First-principles data

Formula	Space group	Theory	Remark	Result
Ca1 Ge2 La1 Pd1	No. 12	DFT (r2SCAN)	-	unscreened free-carrier plasma energy ħω_p 2.64 eV; unscreened plasma energy (minimum over polarisation directions) 1.89 eV; position of the lowest plasmon resonance 13.03 eV; αs (opaque sample) 53 %; luminous transmittance of a 10 nm thick film 34 %; width of the hyperbolic region 0.00 eV
P2 Se6 Si1	No. 146	r2SCAN+rVV10	-	heat of formation -0.20 eV atom⁻¹
Ir9 Sc2 Sr1	No. 166	DFT (r2SCAN)	-	mean Sr Bader volume 15.3 Å3; mean Sc Bader volume 10.9 Å3; mean Ir Bader volume 18.7 Å3
Cr1 Mn1 Si2	No. 4	DFT (r2SCAN)	-	per-atom electron population of the occupied Cr(3d) states 5.4; barycentre of the filled part of the Cr 3d band referenced to the Fermi energy -2.12 eV; per-atom electron population of the occupied Mn(3d) states 6.0; barycentre of the filled part of the Mn 3d band referenced to the Fermi energy -2.29 eV; per-atom electron population of the occupied Si(3p) states 2.8; barycentre of the filled part of the Si 3p band referenced to the Fermi energy -4.42 eV
CoZn	Pmma	DFT (r2SCAN)	-	cobalt electric field gradient (Vzz) -3.97 ×10²¹ V/m²; ηQ(Co) 0.91; magnitude of CQ(Co) 40.3 MHz; highest ν_NQR(Co) 7.87 MHz; zinc electric field gradient (Vzz) -2.13 ×10²¹ V/m²; ηQ(Zn) 0.90
Cu1 Np1 Se3 Tl1	No. 63	r2SCAN+rVV10 shifted to the HSE06 gap	-	RI (long-wavelength limit) 2.95; electronic dielectric constant 8.68; refractive index at 589 nm 3.46; long-wavelength refractive-index anisotropy 0.279; refractive-index anisotropy at 589 nm 0.785; direct absorption edge (α = 1 μm⁻¹) 1.69 eV
W3TeO12	P1	DFT (r2SCAN)	-	average Bader charge of W 3.21 e; average Bader charge of Te 3.61 e; average Bader charge of O -1.10 e
Pd4AgSe	P21/m	DFT (r2SCAN)	-	L* 81; a* 0.00; CIELAB b* (+ yellow, − blue) 4; CIELAB chroma C* 4
Ca1 Cd1 Cl2 H2 O2	No. 156	r2SCAN+rVV10	-	V/N 15.1 Å³/atom
Zr3TiN	C2/m	DFT (r2SCAN)	-	PDOS(EF) of zirconium 4d orbitals per eV per atom of Zr 0.75; PDOS(EF) of titanium 3d orbitals per eV per atom of Ti 0.80; PDOS(EF) of nitrogen 2p orbitals per eV per atom of N 0.059
Ca5 Mn1 S6	No. 12	DFT (r2SCAN)	-	V/N 22.1 Å³/atom
C3 Mn1 N3 Rb1	No. 14	DFT (r2SCAN)	-	NV (300 K) 4.9e+19 per cm³; E(VB) − E(VB−1) in the spin channel of the valence-band maximum 0.05 eV; energy separation between the spin-up and spin-down valence-band maxima 0.73 eV
Pd2Zn13	C2/m	DFT (r2SCAN)	-	palladium electric field gradient (Vzz) -1.19 ×10²¹ V/m²; ηQ(Pd) 0.47; magnitude of CQ(Pd) 19.0 MHz; highest ν_NQR(Pd) 5.49 MHz
Ag1 Ca2 Pt1	No. 225	DFT (r2SCAN)	-	PDOS(EF) of calcium 3d orbitals per eV per atom of Ca 0.57; PDOS(EF) of platinum 5d orbitals per eV per atom of Pt 0.12; PDOS(EF) of silver 4d orbitals per eV per atom of Ag 0.020
Ba3 Cr2 O9 Ta1	No. 40	r2SCAN+U	-	abs(m_spin) on Cr (SOC) 2.09 Bohr magnetons
As2 Ca1 V2	No. 139	DFT (r2SCAN)	-	ρλ product along the least favorable axis 60.0 ×10⁻¹⁶ Ω m²
Cs1 S2 Sm1	No. 166	r2SCAN+rVV10	-	mean Cs Bader volume 35.8 Å3; mean Sm Bader volume 18.1 Å3; mean S Bader volume 32.9 Å3
C8H17BrN2	No. 4	r2SCAN+rVV10	-	b-axis electron effective mass 1.1 m_0; conduction-band effective mass at 4° from the a axis 1.9 m_0; me* at 4° from the ab-plane normal 12 m_0
Ba1 Ga1 Mg1 Zn1	No. 160	DFT (r2SCAN)	-	heat of formation -0.25 eV atom⁻¹
Cr1 Ni1 Ti2	No. 123	DFT (r2SCAN)	-	per-atom electron population of the occupied Ti(3d) states 2.9; barycentre of the filled part of the Ti 3d band referenced to the Fermi energy -1.95 eV; per-atom electron population of the occupied Cr(3d) states 5.3; barycentre of the filled part of the Cr 3d band referenced to the Fermi energy -1.67 eV; per-atom electron population of the occupied Ni(3d) states 8.8; barycentre of the filled part of the Ni 3d band referenced to the Fermi energy -2.54 eV
Hf5 Zn3	No. 123	DFT (r2SCAN)	-	elastic stiffness constant C11 184 GPa; elastic stiffness constant C12 71.3 GPa; elastic stiffness constant C13 104 GPa; elastic stiffness constant C33 149 GPa; elastic stiffness constant C44 102 GPa; elastic stiffness constant C66 54.9 GPa
Er7 Fe1 I12	No. 148	hybrid DFT (HSE06)	4f levels left out	computed minimum direct band gap 0.58 eV
Y4Pd2Ag	R-3m	DFT (r2SCAN)	-	average Bader charge of Y 1.53 e; average Bader charge of Pd -2.34 e; average Bader charge of Ag -1.42 e
Ca1 Co4 P2	No. 136	DFT (r2SCAN)	-	mass density 6.34 g/cm3